Formula & Space group & Case & Theory & Remark & Result \\
\hline
gas-phase dissociation ZrCl3(OCH2CF3)⁺ (rearranged) → ZrCl3 + OCH2CF3⁺ (rearranged) & - & - & ωB97M-V//ωB97X-D3(BJ) & not checked against measurements & energy of dissociation at 0 K 2.17 eV \\
wurtzite-type Al$_{0.75}$Sc$_{0.25}$N with lanthanum substituted on 16.7% of the cation sites & - & (0001) film, equibiaxial strain 0%, one SQS realization (Al$_{28}$Sc$_{12}$La$_8$N$_{48}$), lowest unconstrained path found for polarization switching in 48 f.u. & r²SCAN & not checked against measurements & ferroelectric switching barrier 23.2 meV per formula unit \\
interstitial O in amorphous In-Ga-Zn oxide (In:Ga:Zn = 1:1:4) & - & at a site where it rests at charge 0 as a peroxide ion, with O bonded to Zn at 2.02 Å, Zn at 2.06 Å, In at 2.62 Å, and O bonded to Zn at 2.03 Å, Zn at 2.05 Å, Zn at 2.10 Å & HSE & a learned potential made the glass; not checked against measurements, and a related check on crystals missed; a single hole may be bound too weakly; one site in one model & effective correlation energy U_eff -0.43 eV \\
amorphous oxide with a metal composition of In:Ga:Zn = 3:1:1 & - & Zn atom (bonded to 4 O at 1.99 to 2.06 Å), melt-quench model no. 2, without defects & r²SCAN with semicore states & such values missed their lab check; a learned potential made the glass & nuclear quadrupole coupling constant C_Q of ⁶⁷Zn 22.8 MHz \\
amorphous oxide with a metal composition of In:Ga:Zn = 2:2:1 & - & O atom (bonded to 1 In, 2 Ga and 1 Zn at 1.87 to 2.23 Å), melt-quench model no. 4, without defects & r²SCAN & such values missed their lab check; a learned potential made the glass & ¹⁷O QCC (C_Q) 3.29 MHz; EFG asymmetry parameter η 0.12 \\
zinc blende Ga$_{0.75}$Sc$_{0.25}$N doped with 16.7% La on the cation sites & - & cell and ions relaxed to zero stress, single Ga$_{28}$Sc$_{12}$La$_8$N$_{48}$ SQS cell & r²SCAN+rVV10 & - & cell volume normalized per cation site 26.70 Å3 \\
amorphous SiO2 & - & reaction Si-O + NH3 → Si-NH2 + H-O of one molecule with one Si-O bond, at one 1.63 Å bond picked for a low transition state, with the attacked Si bonded to 4 O, and the leaving O to 2 Si at an angle of 143° to the bond & transition-state theory on r²SCAN+rVV10 & not checked against measurements; a learned potential made the glass; other bonds change too; no tunnelling or back reaction & common logarithm of the rate per bond in s⁻¹ at sorption equilibrium with 1 bar of gas at 400 °C 1.6; common logarithm of the rate per bond in s⁻¹ at sorption equilibrium with 1 bar of gas at 900 °C 3.1 \\
free-standing ZrO$_2$ slab (parent phase: polar orthorhombic Pca21, orientation: (001), cation layers: 4) & - & polarized along c, with F⁻ adsorbates on the positive surface and fluorine substituted for oxygen on the negative, each at a coverage of 1 per 27 Å² & r²SCAN+rVV10 & not checked against measurements & mean M–(μ_2-F) bond distance on the face with positive bound charge 2.26 Å; average Bader charge of 2-fold coordinated F on the positive polar surface -0.79 e; mean M–(μ_2-O) bond distance on the face with positive bound charge 2.02 Å; average Bader charge of 2-fold coordinated O on the positive polar surface -1.28 e; mean M–(μ_3-O) bond distance on the face with positive bound charge 2.17 Å; average Bader charge of 3-fold coordinated O on the positive polar surface -1.26 e \\
free-standing Hf$_{0.5}$Zr$_{0.5}$O$_2$ slab (parent phase: polar orthorhombic Pca21, orientation: (100), cation layers: 6) & - & polar c axis, alternating Hf/Zr planes, 1 × (O → 2 Cl) per 26 Å² surface cell on each side & r²SCAN+rVV10 & not checked against measurements & mean bond length of Cl bound to 1 cation (at the polarization's positive face) 2.38 Å; mean Bader charge of Cl bound to 1 cation (at the polarization's positive face) -0.62 e; mean M–(μ_2-Cl) bond distance on the face with positive bound charge 2.56 Å; average Bader charge of 2-fold coordinated Cl on the positive polar surface -0.65 e; mean M–(μ_2-O) bond distance on the face with positive bound charge 1.92 Å; average Bader charge of 2-fold coordinated O on the positive polar surface -1.18 e \\
O$_2$ at the Se site of a free-standing CdI2-type (1T) PtSe$_2$ monolayer & - & - & HSE & - & lowest-energy charge state for a mid-gap Fermi level 0.00 e; q of the only stable charge state 0.00 e \\
Sb in place of one Si atom 4.4 Å below the Si-terminated C54-TiSi2(111) surface & - & axes a < b < c & BEEF-vdW on rescaled rev-vdW-DF2 geometries & the same calculation in rev-vdW-DF2 missed its lab check on pure metals; the clean surface is partly reconstructed & reaction energy of Sb-for-Si substitution by SbH$_3$ gas, with 3/2 H$_2$(g) and solid Si as by-products -0.01 eV \\
Mo(110), with half a layer of O in threefold hollows (2×1) & - & Cl atom (bonded to Ti, and to 3 Mo of the surface) of intact adsorbed TiCl4, coverage 0.89 per nm² & PBEsol ΔSCF on r²SCAN+rVV10 geometries & not checked against measurements; partly dissociated, with a bond stretched by over 18%; at best metastable, as a reacted form is lower & Cl 2p3/2 XPS chemical shift referenced to Cl bonded to Ti in the free TiCl$_4$ molecule after addition of the adsorbate-free surface's work function -1.75 eV \\
In/Ta co-substituted Hf$_{0.5}$Zr$_{0.5}$O$_2$ (monoclinic, P21/c) with cation fractions of 12.5% and 12.5%, respectively & - & cell and ions relaxed to zero stress, single Hf$_{12}$Zr$_{12}$In$_4$Ta$_4$O$_{64}$ SQS cell & LDA & not checked against measurements & ε$_∞$ (mean) 5.23 \\
reaction Ir(Cp)* + O* → Ir(cyclo[CCHCHCHCH])* + OH* on Ir(211) & - & - & harmonic transition-state theory on optB88-vdW//rev-vdW-DF2 & the same calculation in rev-vdW-DF2 missed its lab check on barriers & log10 k$_{fwd}$ (s⁻¹ per site, unit coverages) at 200 °C 1.0; log10 k$_{fwd}$ (s⁻¹ per site, unit coverages) at 300 °C 3.1; log10 k$_{fwd}$ (s⁻¹ per site, unit coverages) at 400 °C 4.6; log10(k$_{rev}$/s⁻¹) at 300 °C, per site at unit coverages 4.7 \\
gas-phase electron-impact dissociative ionization e + PbOF$_2$ → PbOF⁺ + F + 2e & - & - & CCSD(T)//ωB97X-D3(BJ) & not checked against measurements; a ground state's spin is unsure & thermochemical onset at 0 K 12.18 eV \\
monoclinic HfO$_2$ & P2$_1$/c & C-H pair (C$_\text{O}$–H$_\text{i}$), O sublattice position coordinated by 4 Hf atoms, mean separation 2.20 Å, total spin magnetization 1 μB (charge state 0), 0 μB (charge state -1), metastable state of the 0 defect & HISS & one charge is never the lowest (negative U); the host also self-traps holes; such barriers missed their lab check, and real ones can be far lower & classical hole trapping barrier from configuration-coordinate potential energy curves, defect charge -1 before capture 1.21 eV; Marcus hole-capture barrier, q = -1 0.98 eV \\